Compound & Symmetry & Case & Functional & Remark & ¹⁷⁷Hf HFC principal value Aii (lowest in magnitude) [MHz] & ¹⁷⁷Hf A-tensor eigenvalue of intermediate magnitude [MHz] & Largest-magnitude principal value of the ¹⁷⁷Hf hyperfine tensor [MHz] \\
\hline
monoclinic HfO2 & P21/c & Ca on Hf's site next to Nb on Hf's site, charge 0, spin 1/2, about C1 symmetry, nucleus: Hf with 7 O at 2.04 to 2.25 Å, 3.79 Å from the atom with the most spin & hybrid DFT (HSE06) & this charge is never the stable one; the isotropic part lacks core polarization & -2.91 & -3.02 & -3.11 \\